DFT results

compound, case, theory, remark, result
solid Cr(C8H10)(CO)3 (C8H10 has SMILES Cc1cccc(C)c1), "molecular solid, P21/m, 2 f.u. per primitive cell", r2SCAN+rVV10//rev-vdW-DF2, the same calculation in rev-vdW-DF2 missed its lab check on differences between like compounds; melting and decomposition are ignored, log10 of the vapor pressure in Pa at 25 °C -2.8; log10 of the vapor pressure in Pa at 50 °C -1.3; log10 of the vapor pressure in Pa at 100 °C 1.0; log10 of the vapor pressure in Pa at 150 °C 2.7; temperature giving 1 Torr saturation vapor pressure over the solid 405 K
solid Zn(C11H22N2OPS)2 (C11H22N2OPS has SMILES CC(C)P([S-])(=NC(=O)N1CCCC1)C(C)C), "molecular solid, P-1, 2 f.u. per primitive cell", r2SCAN-D4//rev-vdW-DF2, "the same calculation in rev-vdW-DF2 missed its lab check on differences between like compounds; melting and decomposition are ignored; this method overstates metal-organics' vapor pressures, on average over tenfold; a very soft mode may overstate the entropy and pressure", log10 of the vapor pressure in Pa at 25 °C -9.0; log10 of the vapor pressure in Pa at 200 °C 2.4; log10 of the vapor pressure in Pa at 250 °C 4.2; log10 of the vapor pressure in Pa at 300 °C 5.7; temperature giving 1 Torr saturation vapor pressure over the solid 467 K
solid Zn2(C7H16NO)2(Et)2 (C7H16NO has SMILES CN(C)CCC(C)(C)[O-]), "molecular solid, P21/c, 2 f.u. per primitive cell", rev-vdW-DF2, "this method missed its lab check on differences between like compounds; melting and decomposition are ignored; this method overstates metal-organics' vapor pressures, on average over tenfold; this functional's sublimation energies depend on the pseudopotentials", log10 of the vapor pressure in Pa at 25 °C -3.9; log10 of the vapor pressure in Pa at 100 °C 0.5; log10 of the vapor pressure in Pa at 150 °C 2.5; log10 of the vapor pressure in Pa at 200 °C 4.2; temperature giving 1 Torr saturation vapor pressure over the solid 412 K
solid Zr(C13H14)Br2 (C13H14 has SMILES CC(C)(c1ccc[cH-]1)c1ccc[cH-]1), "molecular solid, P21/m, 2 f.u. per primitive cell", r2SCAN+rVV10//rev-vdW-DF2, the same calculation in rev-vdW-DF2 missed its lab check on differences between like compounds; melting and decomposition are ignored, log10 of the vapor pressure in Pa at 25 °C -6.2; log10 of the vapor pressure in Pa at 150 °C 0.1; log10 of the vapor pressure in Pa at 200 °C 1.7; log10 of the vapor pressure in Pa at 250 °C 3.0; temperature giving 1 Torr saturation vapor pressure over the solid 488 K